DFT results

| crystal | symmetry | system | method | remark | result |
|---|---|---|---|---|---|
| zinc-blende SiGe | - | Hg substitutional on Si, chemically ordered alloy, defect charge -1, total spin 1/2, approximate point group Cs | DFT-HSE06 | sensitive to the k-mesh | net spin magnetization summed over all Ge sites 0.61 electrons; net spin magnetization summed over all Hg sites 0.12 electrons; net spin magnetization summed over all Si sites 0.27 electrons |
| rutile GeO2 | P42/mnm | N on O's site next to a vacancy of O, charge 0, spin 1/2, about C2v symmetry | r2SCAN on HSE06 geometries | this charge is never the stable one | net spin magnetization summed over all Ge sites 0.54 electrons; net spin magnetization summed over all N sites 0.08 electrons; net spin magnetization summed over all O sites 0.38 electrons |